DFT results

Formula & Symmetry & Case & Method & Remark & off-centre shift of platinum relative to the lattice site [angstrom] \\
\hline
4H-SiC & P6₃mc & Pt atom occupying a Si lattice site (Pt_Si), polytype: 4H, site: Si (hexagonal), charge: +2 e & DFT-r2SCAN & - & 0.02 \\
Si-I & - & substitutional Pt atom (Pt_Si), neutral charge state & DFT-r2SCAN & rough, as its electronic state depends on the k-points & 0.18 \\
α-Al2O3 & R-3c & Pt on Al's site, charge +1 & DFT-r2SCAN & - & 0.07 \\